Calculations on a Ga DB backed by three N atoms near the Al0.25Ga0.75N(0001)/Al2O3 interface (0.9 Å into the Al0.25Ga0.75N from interface 1, the Ga face, (0001), of Al0.25Ga0.75N against Al2O3, total charge 0, reaction: Ga-H + H2O → Ga-OH + H2) with r2SCAN+rVV10 + transition-state theory with a kT/h prefactor (remark: one path at one site in one model; the products have a lower arrangement; not checked against measurements) yield a base-10 logarithm of the reverse rate constant (s⁻¹) including zero-point energy at 125 °C of 3.7 and a base-10 logarithm of the reverse rate constant (s⁻¹) including zero-point energy at 400 °C of 7.7. Calculations on a threefold-coordinated Ga with a dangling bond, bonded to two As and one O, near the interface of Al2O3 on the cation-terminated In0.5Ga0.5As(001) surface (0.5 Å into the In0.5Ga0.5As from interface 1, the upper cation-terminated (001) face of In0.5Ga0.5As against Al2O3, total charge +1, reaction: Ga-H → bare Ga + H in a nearby bond) with HSE06 + transition-state theory with a kT/h prefactor (remark: one path at one site in one model; the bonds that change differ from those named; a higher saddle may be missing; not checked against measurements) yield a base-10 logarithm of the reverse rate constant (s⁻¹) including zero-point energy at 125 °C of 1.2 and a base-10 logarithm of the reverse rate constant (s⁻¹) including zero-point energy at 400 °C of 6.2. With HSE06 + transition-state theory with a kT/h prefactor, we obtain for near-interface regular Ge-Ge bond in GeO2 on Ge(001) (1.1 Å into the Ge from interface 1, total charge 0, reaction: Ge-Ge + H2 → Ge-H + H-Ge) (remark: one path at one site in one model; not checked against measurements) a base-10 logarithm of the reverse rate constant (s⁻¹) including zero-point energy at 125 °C of -6.2 and a base-10 logarithm of the reverse rate constant (s⁻¹) including zero-point energy at 400 °C of 1.8. Calculations on a Si dangling bond (backed by three Si, a centre of the Pb family) near the interface of SiO2 on Si0.75Ge0.25(110) strained to Si (0.9 Å into the Si0.75Ge0.25 from interface 1, total charge 0, reaction: Si• + H2O → Si-OH + H) with r2SCAN + transition-state theory with a kT/h prefactor (remark: one path at one site in one model; the bonds that change differ from those named; the released atom ends up bonded, not free; not checked against measurements) yield a base-10 logarithm of the reverse rate constant (s⁻¹) including zero-point energy at 125 °C of 4.6 and a base-10 logarithm of the reverse rate constant (s⁻¹) including zero-point energy at 400 °C of 8.2. Calculations on a regular O atom near the interface of amorphous Al2O3 on amorphous InGaZnO4 (3.2 Å into the amorphous Al2O3 from interface 1, total charge +1, reaction: O-H → H on another O, sought towards the channel's middle) with r2SCAN + transition-state theory with a kT/h prefactor (remark: one path at one site in one model; the products have a lower arrangement; not checked against measurements) yield a base-10 logarithm of the reverse rate constant (s⁻¹) including zero-point energy at 125 °C of 5.6 and a base-10 logarithm of the reverse rate constant (s⁻¹) including zero-point energy at 400 °C of 8.8. Calculations on a Si DB with three O nearest neighbours near the Si(001)/SiO2 interface (model #2) (2.6 Å into the amorphous SiO2 from interface 1, total charge 0, reaction: Si• + H2 → Si-H + H) with HISS + transition-state theory with a kT/h prefactor (remark: one path at one site in one model; the products have a lower arrangement; the same calculation in HSE06 missed its lab check) yield a base-10 logarithm of the reverse rate constant (s⁻¹) including zero-point energy at 125 °C of 8.9 and a base-10 logarithm of the reverse rate constant (s⁻¹) including zero-point energy at 400 °C of 10.8. Calculations on near-interface V_O, amorphous HfO2 on 1L WS2 (3.2 Å into the amorphous HfO2 from interface 1, total charge +1, reaction: H in the O vacancy → the vacancy + H on a nearby anion) with HISS + transition-state theory with a kT/h prefactor (remark: one path at one site in one model; the products have a lower arrangement; not checked against measurements) yield a base-10 logarithm of the reverse rate constant (s⁻¹) including zero-point energy at 125 °C of 7.6 and a base-10 logarithm of the reverse rate constant (s⁻¹) including zero-point energy at 400 °C of 10.0. Calculations on oxygen vacancy near the a-HfO2/a-InGaZn4O7 interface (2.9 Å into the amorphous InGaZn4O7 from interface 2, total charge 0, reaction: the O vacancy + H2 → 2 H on its cations) with HISS + transition-state theory with a kT/h prefactor (remark: one path at one site in one model; not checked against measurements) yield a base-10 logarithm of the reverse rate constant (s⁻¹) including zero-point energy at 125 °C of -8.4 and a base-10 logarithm of the reverse rate constant (s⁻¹) including zero-point energy at 400 °C of 0.5. With HSE06 + transition-state theory with a kT/h prefactor, we obtain for an O vacancy near the interface of a SiO2 layer on the polar faces of GaN (1.2 Å into the amorphous SiO2 from interface 1, the Ga face, (0001), of GaN against SiO2, total charge +1, reaction: H in the O vacancy → the vacancy + H on a nearby anion) (remark: one path at one site in one model; the products have a lower arrangement; not checked against measurements) a base-10 logarithm of the reverse rate constant (s⁻¹) including zero-point energy at 125 °C of -3.8 and a base-10 logarithm of the reverse rate constant (s⁻¹) including zero-point energy at 400 °C of 3.2. With HISS + transition-state theory with a kT/h prefactor, we obtain for regular network O atom close to the interface of amorphous Al2O3 on amorphous InGa3Zn2O8 (6.5 Å into the amorphous InGa3Zn2O8 from interface 2, total charge +1, reaction: O-H → H on another O, sought towards the channel's middle) (remark: one path at one site in one model; not checked against measurements) a base-10 logarithm of the reverse rate constant (s⁻¹) including zero-point energy at 125 °C of 8.8 and a base-10 logarithm of the reverse rate constant (s⁻¹) including zero-point energy at 400 °C of 10.7. With HSE06 + transition-state theory with a kT/h prefactor, we obtain for a Si dangling bond (backed by two Ge and one O) near the interface of HfO2/SiO2 on Si0.75Ge0.25(001) strained to Si (0.4 Å into the Si0.75Ge0.25 from interface 4, the lower (001) face of Si0.75Ge0.25 against SiO2, total charge 0, reaction: among the atoms of Si-Cl + H2O, a step that breaks Si-Cl and forms Si-O, Hf-Cl and Cl-H) (remark: one path at one site in one model; a more direct path may be much lower; not checked against measurements) a base-10 logarithm of the reverse rate constant (s⁻¹) including zero-point energy at 125 °C of -5.8 and a base-10 logarithm of the reverse rate constant (s⁻¹) including zero-point energy at 400 °C of 2.1. Calculations on oxygen vacancy near the a-HfO2/a-In3GaZn2O8 interface (2.9 Å into the amorphous In3GaZn2O8 from interface 1, total charge +1, reaction: H in the O vacancy → the vacancy + H on a nearby anion) with r2SCAN + transition-state theory with a kT/h prefactor (remark: one path at one site in one model; the products have a lower arrangement; not checked against measurements) yield a base-10 logarithm of the reverse rate constant (s⁻¹) including zero-point energy at 125 °C of 5.5 and a base-10 logarithm of the reverse rate constant (s⁻¹) including zero-point energy at 400 °C of 8.7. With r2SCAN + transition-state theory with a kT/h prefactor, we obtain for dangling bond on a germanium atom with two Ge and one O nearest neighbors, in the vicinity of the Al2O3/Ge(001) interface (0.3 Å into the Ge from interface 2, the lower (001) face of Ge against Al2O3, total charge 0, reaction: Ge• + H2 → Ge-H + H) (remark: one path at one site in one model; the released atom ends up bonded, not free; an end point may not be fully relaxed; more than one step, with one saddle converged; not checked against measurements) a base-10 logarithm of the reverse rate constant (s⁻¹) including zero-point energy at 125 °C of 5.7 and a base-10 logarithm of the reverse rate constant (s⁻¹) including zero-point energy at 400 °C of 8.9. With HISS + transition-state theory with a kT/h prefactor, we obtain for nitrogen vacancy (V_N) in the vicinity of the Si3N4/Si(001) interface (2.1 Å into the amorphous Si3N4 from interface 1, total charge +2, reaction: H in the N vacancy → the vacancy + H on a nearby anion) (remark: one path at one site in one model; more than one step, with one saddle converged; the products have a lower arrangement; not checked against measurements) a base-10 logarithm of the reverse rate constant (s⁻¹) including zero-point energy at 125 °C of 2.4 and a base-10 logarithm of the reverse rate constant (s⁻¹) including zero-point energy at 400 °C of 6.9. Calculations on an O vacancy near the interface of amorphous HfO2 on amorphous In2O3 (5.4 Å into the amorphous HfO2 from interface 1, total charge +1, reaction: H in the O vacancy → the vacancy + H on a nearby anion) with HISS + transition-state theory with a kT/h prefactor (remark: one path at one site in one model; an end point may not be fully relaxed; the products have a lower arrangement; not checked against measurements) yield a base-10 logarithm of the reverse rate constant (s⁻¹) including zero-point energy at 125 °C of 8.5 and a base-10 logarithm of the reverse rate constant (s⁻¹) including zero-point energy at 400 °C of 10.5. Calculations on regular zinc-oxygen bond near the interface of amorphous HfO2 on amorphous InGa3Zn2O8 (0.2 Å into the amorphous InGa3Zn2O8 from interface 2, total charge 0, reaction: Zn-O + H2 → Zn-H + H-O) with r2SCAN + transition-state theory with a kT/h prefactor (remark: one path at one site in one model; not checked against measurements) yield a base-10 logarithm of the reverse rate constant (s⁻¹) including zero-point energy at 125 °C of 5.4 and a base-10 logarithm of the reverse rate constant (s⁻¹) including zero-point energy at 400 °C of 8.7. With HISS + transition-state theory with a kT/h prefactor, we obtain for oxygen vacancy near the a-SiO2/a-InGaZnO4 interface (2.2 Å into the amorphous InGaZnO4 from interface 2, total charge 0, reaction: the O vacancy + H2 → 2 H on its cations) (remark: one path at one site in one model; the products have a lower arrangement; not checked against measurements) a base-10 logarithm of the reverse rate constant (s⁻¹) including zero-point energy at 125 °C of -4.3 and a base-10 logarithm of the reverse rate constant (s⁻¹) including zero-point energy at 400 °C of 3.0. With LC-ωPBE + transition-state theory with a kT/h prefactor, we obtain for a Si dangling bond back-bonded to three Si atoms near the Al2O3/Si(001) interface (0.9 Å into the Si from interface 1, the upper (001) face of Si against Al2O3, total charge 0, reaction: Si• + HF → Si-F + H) (remark: one path at one site in one model; the released atom ends up bonded, not free; more than one step, with one saddle converged; not checked against measurements) a base-10 logarithm of the reverse rate constant (s⁻¹) including zero-point energy at 125 °C of 5.9 and a base-10 logarithm of the reverse rate constant (s⁻¹) including zero-point energy at 400 °C of 9.0. With HSE06 + transition-state theory with a kT/h prefactor, we obtain for a Si dangling bond (backed by three O) near the interface of SiO2 on the polar faces of 4H-SiC (4.6 Å into the amorphous SiO2 from interface 1, the Si face, (0001), of 4H-SiC against SiO2, total charge 0, reaction: Si• + NH3 → Si-NH2 + H) (remark: one path at one site in one model; the bonds that change differ from those named; not checked against measurements) a base-10 logarithm of the reverse rate constant (s⁻¹) including zero-point energy at 125 °C of 5.4 and a base-10 logarithm of the reverse rate constant (s⁻¹) including zero-point energy at 400 °C of 8.7. With r2SCAN + transition-state theory with a kT/h prefactor, we obtain for trivalent Si center back-bonded to two Si atoms and one O atom near the interface of Si(001)/SiO2/HfO2 (0.6 Å into the Si from interface 1, the upper (001) face of Si against SiO2, total charge 0, reaction: Si-H + H2O → Si-OH + H2) (remark: one path at one site in one model; the products have a lower arrangement; not checked against measurements) a base-10 logarithm of the reverse rate constant (s⁻¹) including zero-point energy at 125 °C of -6.8 and a base-10 logarithm of the reverse rate constant (s⁻¹) including zero-point energy at 400 °C of 1.5. Calculations on a Ge•(Si₂Ge) dangling bond near the relaxed Si0.5Ge0.5(001)/SiO2 boundary (0.9 Å into the Si0.5Ge0.5 from interface 1, total charge +1, reaction: Ge-H + H on an anion → bare Ge + H2) with HISS + transition-state theory with a kT/h prefactor (remark: one path at one site in one model; the same calculation in HSE06 missed its lab check) yield a base-10 logarithm of the reverse rate constant (s⁻¹) including zero-point energy at 125 °C of 5.0 and a base-10 logarithm of the reverse rate constant (s⁻¹) including zero-point energy at 400 °C of 8.5. Calculations on a Si dangling bond (backed by three Si, a centre of the Pb family) near the interface of Si4O5N2/Si(001) (0.9 Å into the Si from interface 1, total charge 0, reaction: Si• + H2 → Si-H + H) with r2SCAN+rVV10 + transition-state theory with a kT/h prefactor (remark: one path at one site in one model; the released atom ends up bonded, not free; the same calculation in HSE06 missed its lab check) yield a base-10 logarithm of the reverse rate constant (s⁻¹) including zero-point energy at 125 °C of 10.5 and a base-10 logarithm of the reverse rate constant (s⁻¹) including zero-point energy at 400 °C of 11.7. Calculations on an O vacancy in the near-interface region of amorphous Al2O3 on (001)-oriented bixbyite In2O3 (4.7 Å into the bixbyite In2O3 from interface 1, total charge 0, reaction: the O vacancy + H2 → 2 H on its cations) with RPBE + transition-state theory with a kT/h prefactor (remark: one path at one site in one model; an end point may not be fully relaxed; not checked against measurements) yield a base-10 logarithm of the reverse rate constant (s⁻¹) including zero-point energy at 125 °C of -0.7 and a base-10 logarithm of the reverse rate constant (s⁻¹) including zero-point energy at 400 °C of 5.1. Calculations on regular hafnium-oxygen bond near the interface of amorphous HfO2 on amorphous Al2O3 (1.3 Å into the amorphous HfO2 from interface 1, total charge 0, reaction: Hf-O + H2 → Hf-H + H-O) with r2SCAN+rVV10 + transition-state theory with a kT/h prefactor (remark: one path at one site in one model; the bonds that change differ from those named; not checked against measurements) yield a base-10 logarithm of the reverse rate constant (s⁻¹) including zero-point energy at 125 °C of 4.9 and a base-10 logarithm of the reverse rate constant (s⁻¹) including zero-point energy at 400 °C of 8.4.